| Compound | Space group | System | Method | Remark | Isotropic hyperfine interaction with the oxygen-17 nucleus [MHz] | ¹⁷O anisotropic HFCC A_aniso (A∥ = A_iso + 2A_aniso) [MHz] |
|---|---|---|---|---|---|---|
| α-quartz SiO2 | P3221 | interstitial Cu, charge 0, spin 1/2, about C2 symmetry, nucleus: O with 2 Si at 1.61 to 1.62 Å, 3.01 Å from the atom with the most spin, mean of 2 alike | r²SCAN on HSE06 geometries | this charge is never the stable one; in a test radical the isotropic part was over 25% off the all-electron value | -7.69 | -0.55 |